[PBEsol] Li2IrIn intermetallic [F-43m, no. 216]: ω_log = 11.5 meV, twice the first moment of the Eliashberg function α²F(ω) = 120 meV²
[r²SCAN, of the electrons alone, at long wavelengths] TlSbO3 [P-31c, no. 163]: optical birefringence = 0.055, optical refractive index = 2.060
[r²SCAN+rVV10] cubic barium titanate [Pm-3m, no. 221]: net magnetic moment μ = 0.00 μ_B/atom
[r2SCAN] InHf4N3 [P63/mmc]: cell volume per atom = 14.1 Å³ per atom
[PBEsol] YRh2Zn3 intermetallic [Pmma, no. 51]: minimum optical phonon frequency at q = 0 = -39 cm^-1, highest zone-centre vibrational wavenumber excluding the longitudinal-optical (LO) shift = 289 cm^-1
[GW (G0W0@r²SCAN)] Si4OCl4 [P2/m, no. 10], start: r²SCAN: calculated band gap = 2.97 eV
[r2SCAN] Pb4B5P5O24 [C2, no. 5]: calculated density = 5.01 g cm⁻³, formation energy ΔE_cp relative to the most competing phases = 225 meV/atom, atomisation energy per atom = 5.44 eV atom⁻¹
[r2SCAN] potassium iridium oxide KIrO3 [Cmcm, no. 63], wavelength: 633, thickness: 10: solar-weighted absorptance of a planar surface = 68 %, T_vis (10 nm film) = 69 %
[r²SCAN+D4] WMo2Se4S2 [P3m1, no. 156]: smallest principal effective mass of holes = 0.84 m0, energy separation between the highest and second-highest valence bands at the VBM k-point = 0.51 eV, mean in-plane effective mass of holes m_h* = 0.84 m0
[r2SCAN] LuGe [Cmcm]: cell volume per atom = 20.9 Å³ per atom
[r²SCAN+rVV10] AuTe2Br [Cmcm, no. 63]: highest hole effective mass in any crystal direction = 1.37 m0, energy separation between the highest and second-highest valence bands at the VBM k-point = 0.66 eV, minimum interband spacing to the next-higher band over near-edge electron states = 0.00 eV, smallest separation ΔE_min to the next band for near-edge hole states = 0.35 eV, average in-plane electron effective mass = 0.22 m0
[r²SCAN, on the structure from HSE06] CuAsTe2 [P3m1]: electronic contribution to the dielectric constant (r2SCAN) = 37.72